DFT results

## rhombohedral GeCl in R3̄m
HSE06 hybrid DFT results
magnetic moment: 0.0 Bohr magnetons per atom

## Y2AgAl3 in R-3m
r2SCAN meta-GGA results
magnetic moment: 0.0 Bohr magnetons per atom

## rhombohedral Sc₆NpO₁₂ in R3̄
r2SCAN meta-GGA results
remark: the magnetic order is undecided
magnetic moment: 0.1 Bohr magnetons per atom

## orthorhombic NdBi₃O₄Cl₄ in Pmm2
r2SCAN meta-GGA results
remark: 4f moments left out
magnetic moment: 0.0 Bohr magnetons per atom

## tetragonal AgGa₅Se₈ in P4̄2m
r2SCAN meta-GGA results
magnetic moment: 0.0 Bohr magnetons per atom

## monoclinic Ti₅VC₆ in C2/m
r2SCAN meta-GGA results
magnetic moment: 0.0 Bohr magnetons per atom

## orthorhombic YIrGe₂ in Immm
r2SCAN meta-GGA results
magnetic moment: 0.0 Bohr magnetons per atom

## trigonal LiTiSe₂ in P3̄m1
DFT-LDA results
magnetic moment: 0.0 Bohr magnetons per atom